We ran HSE06 on r2SCAN geometries on an H atom (neighbours Ga at 1.56 Å (which has 3 O); nearest O at 2.79 and 2.85 Å) at an O vacancy holding one H (charge 0; as H on metal; the missing O was bonded to 3 Ga; nearest metals Ga at 1.9 Å, Ga at 2.1 Å, Ga at 2.3 Å, Ga at 3.1 Å and Ga at 3.1 Å) in Ga2O3 in the amorphous state (remark: not checked against measurements; a learned potential made the glass; this form is never the stable one in HSE06) and found that its isotropic part of the ¹H hyperfine tensor is 8.4 MHz, its smallest-magnitude eigenvalue of the ¹H hyperfine matrix is 0.4 MHz, its principal value of A(¹H) with the second-largest magnitude is 1.5 MHz and its ¹H A-tensor principal value (largest by absolute value) is 23.2 MHz.

We ran LAK on r2SCAN geometries on an H atom (neighbours Ga at 1.61 Å (which has 3 O); nearest O at 2.68 and 2.79 Å) at an O vacancy holding one H (charge 0; as H on metal; the missing O was bonded to 2 In and 1 Ga; nearest metals Ga at 2.1 Å, In at 2.4 Å, In at 2.8 Å, In at 3.2 Å and In at 3.5 Å) in amorphous oxide with a metal composition of In:Ga:Zn = 10:1:1 (remark: not checked against measurements; a learned potential made the glass; it may ionize in a larger cell; this form is never the stable one in HSE06) and found that its isotropic part of the ¹H hyperfine tensor is 27.3 MHz, its smallest-magnitude eigenvalue of the ¹H hyperfine matrix is 25.7 MHz, its principal value of A(¹H) with the second-largest magnitude is 26.3 MHz and its ¹H A-tensor principal value (largest by absolute value) is 30.0 MHz.